DFT results

MACE-MPA-0 (machine-learned potential) run on orthorhombic RuRhCoAl₃ [Amm2], (010) slab, t_film = 10.3 Å finished: specific surface energy = 2.2 J/m2
HSE run on monoclinic SiCO₄ [P2₁] finished: theoretical maximum gap around the Fermi energy = 8.438 eV, theoretical E_gap (HOMO-LUMO) = 8.438 eV
PET-OMAD-S (machine-learned potential) run on Pt2Pd2GeSi3 [Pm] finished: incompressibility = 166 GPa
B3LYP run on CuAlTi2O6 [R3], neutral Al vacancy, 40-atom cell finished: theoretical maximum gap around the Fermi energy = 1.260 eV, theoretical E_gap (HOMO-LUMO) = 0.902 eV, net magnetic moment of the simulation cell (spin only) = 3 μ_B, maximum atom-resolved spin moment = 0.741 μ_B
HSE06@PBE run on rhombohedral CsAsF₆ [R3̄], (112̄0) slab, t_film = 7.4 Å finished: ionisation energy = 11.1 eV
r2SCAN+D3(BJ) run on CdSe, (110) thin film, t ≈ 9 Å, outermost Se atoms replaced with S finished: ionisation energy = 6.1 eV
PBE+D3(BJ) run on tetragonal Ge₂CO₂ [I4̄m2], neutral O vacancy defect, (001) biaxial strain ε = -0.5% (indexed on the ordered crystal's axes), 25 atoms per cell, elemental reference states finished: energy of formation = 3.4 eV
r2SCAN+rVV10 run on tetragonal Ru₂ZnGe [P4/mmm], (110) slab, t_film = 6.3 Å finished: near-Fermi-level density of states (DOS, window half-width ≈ 0.2 eV) = 1.137 states/eV per atom
GGA-PBE run on tetragonal Al₃NAs₂ [I4̄m2] finished: lattice constant a = 3.760 angstrom, c lattice constant = 15.42 angstrom
GGA-PBEsol run on HfZrN2 [C2/m], (010) surface, 6.4 Å film finished: theoretical Eg = 0.0 eV
r2SCAN+rVV10 run on rhombohedral PbSi₂Ge₂C₅ [R3m] finished: harmonic mean of the directional hole effective masses = 0.481 mₑ
GGA-PBEsol run on α-Li₃Sb, substitutional Cd on the Li site (9-fold site), 1 out of 18 finished: lattice constant a = 4.656 angstrom, c lattice constant = 8.260 angstrom, average of the 9 shortest interatomic distances from the doping site = 2.944 angstrom, relative change in mean atomic volume = 0.586 %
GGA-PBEsol run on Sc4C3N [Pm-3m], neutral C vacancy, 32-atom cell finished: average outward relaxation of the first-neighbor shell around the defect = 0.106 angstrom, largest displacement magnitude among host-lattice atoms = 0.109 angstrom
PBEsol+D3 run on tetragonal MgSn₃O₄ [I4mm], 2D sheet, 2 ML (remark: doubtful) finished: ionisation energy = 4.0 eV
WC run on monoclinic Zn₅SSe₂Te₂ [Cm], neutral Zn vacancy defect (next to 4 Te), 30-atom simulation cell, with respect to the elemental phases (remark: doubtful: it includes the strain energy of another functional's geometry) finished: energy of formation = 1.1 eV
GGA-PBE run on monoclinic MgZn₂O₃ [C2], (100) slab, t_film = 14.5 Å finished: ionisation energy = 5.6 eV